{"compound": "AsB2P", "space_group": "R3m, No. 160", "system": "(10-10) biaxial strain, ε_∥ = +2.4%, ε_⊥ = 0", "method": "DFT (PBEsol)", "mean nearest-neighbor separation [angstrom]": 2.007, "smallest first-neighbour distance of arsenic [angstrom]": 2.048, "maximum distance from As to its first-shell neighbors [angstrom]": 2.127}